crystal; symmetry; case; theory; remark; defect formation energy [eV]
Ga7PAs6; Cm; neutral Ga vacancy (site 6 of 7), 42-atom cell, from the pure elements; DFT-PBEsol; doubtful; 3.0
Hf6ZrNbN8; Cm; Zr_Hf^{0} defect (site 2 of 6), 48-atom supercell, elemental reference states; hybrid DFT (HSE06); doubtful: it includes the strain energy of another functional's geometry; -0.2
Rb4HCl2Br; P2/m; neutral Rb vacancy (next to 2 Br, 3 Cl and 1 H), 32-atom cell, from the pure elements; PET-OMat-S (machine-learned potential); -; 2.2
HgTl2F2; I4/mmm; neutral Hg-on-Tl antisite, 25-atom cell, from the pure elements; hybrid DFT (HSE06); doubtful: it includes the strain energy of another functional's geometry; 1.8
Rb2TcF6; P-3m1; V_Rb^{0} defect, 27-atom supercell, elemental reference states; PET-MAD-S 1.6 (machine-learned potential); -; 4.0
Cd2Zn4S5Se; Cm; neutral Zn-on-Cd antisite (next to 4 S), 36-atom cell, from the pure elements; DFT (r2SCAN); -; -0.4
Ca2RhPd; Fm-3m; H_i^{0} defect, 32-atom supercell, elemental reference states; DFT (r2SCAN); -; -0.8
K2PdF6; P-3m1; V_F^{0} defect, 27-atom supercell, elemental reference states; AM05; doubtful: it includes the strain energy of another functional's geometry; 2.6
Y3Cu2Ga7; R-3m; neutral B interstitial, 48-atom cell, from the pure elements; r2SCAN+SOC; doubtful: it includes the strain energy of another functional's geometry; 2.2
In5AlP4Sb2; P3m1; neutral Al-on-Sb antisite (site 2 of 2), 36-atom cell, from the pure elements; TM; doubtful: it includes the strain energy of another functional's geometry; 1.2
Th2Pd2In; P4/mbm; Th_In^{0} defect, 30-atom supercell, elemental reference states; r2SCAN+SOC; doubtful: it includes the strain energy of another functional's geometry; 1.8
ThPt4Ge12; Im-3; neutral Th interstitial, 34-atom cell, from the pure elements; SCAN+rVV10; doubtful: it includes the strain energy of another functional's geometry; -0.5
ZrTiPt2Si2; R3m; neutral Si vacancy (10-fold site), 24-atom cell, from the pure elements; DFT (r2SCAN); -; 3.8
RhCu2In; I-4m2; In_Rh^{0} defect, 32-atom supercell, elemental reference states; vdW-DF3-opt1; doubtful: it includes the strain energy of another functional's geometry; 1.5
Rb2CoSe2; Ibam; Co_i^{0} defect, 30-atom supercell, elemental reference states; DFT (r2SCAN); not the ground state; 1.9
Sc8C3Se3O; R-3m; N_i^{0} defect, 30-atom supercell, elemental reference states; SevenNet-l3i5 (machine-learned potential); -; -2.9
MnGeCl4; C2/m; neutral H interstitial, 36-atom cell, from the pure elements; DFT (LDA); doubtful: it includes the strain energy of another functional's geometry; 0.9
ordered Ta0.5Nb1.5O5; P1; V_O^{0} defect (site 10 of 10), 28-atom supercell, elemental reference states; MACE-MPA-0+D3(BJ) (machine-learned potential); -; 5.1
ordered Hf1.5Zr0.5N; C2/m; H_i^{0} defect, 36-atom supercell, elemental reference states; r2SCAN+rVV10; doubtful: it includes the strain energy of another functional's geometry; -1.2
RhCo3Al4; P4/mmm; neutral Al-on-Rh antisite, 32-atom cell, from the pure elements; PET-OMat-S (machine-learned potential); -; 2.5
CaLaAl2Si2; P-3m1; V_Ca^{0} defect, 24-atom supercell, elemental reference states; DFT-PBEsol; -; 3.0
Ga3Al2N2P3; I-4m2; N_P^{0} defect (next to 4 Al), 50-atom supercell, elemental reference states; r2SCAN+D4; -; -1.4
Ca2Au3Zn4Sn; P-4m2; V_Ca^{0} defect, 30-atom supercell, elemental reference states; DFT-PBEsol; -; 3.1
HfCo4Al3; P4/mmm; V_Al^{0} defect (site 3 of 3), 32-atom supercell, elemental reference states; DFT-PBEsol; -; 3.2
In7GaAs5Sb3; R3m; V_Sb^{0} defect (site 1 of 3), 48-atom supercell, elemental reference states; PET-OMat-S+D3(BJ) (machine-learned potential); -; 1.4
Ga8Te3SeS4; P1; Te_i^{0} defect, 32-atom supercell, elemental reference states; GAM; doubtful: it includes the strain energy of another functional's geometry; 2.9
MgSc2Pd4Sn; R-3m; neutral Sn vacancy, 32-atom cell, from the pure elements; PET-OMat-S (machine-learned potential); -; 2.4
HgZn2S3; R3; neutral Hg vacancy (site 1 of 2), 24-atom cell, from the pure elements; r2SCAN+SOC; -; 2.9
ZrPdSi; Pnma; Si_Pd^{0} defect, 24-atom supercell, elemental reference states; hybrid DFT (HSE06); doubtful: it includes the strain energy of another functional's geometry; 2.0
NbMoCr4; F-43m; V_Cr^{0} defect, 24-atom supercell, elemental reference states; DFT-PBEsol; -; 2.2
ordered Y4Ge2.5Sn0.5; I-4; Sn_Ge^{0} defect (site 1 of 2), 28-atom supercell, elemental reference states; PET-OMat-S (machine-learned potential); -; 0.4
Cd3Zn3S2Se4; Pm; H_i^{0} defect, 24-atom supercell, elemental reference states; optB88-vdW; doubtful: it includes the strain energy of another functional's geometry; 2.1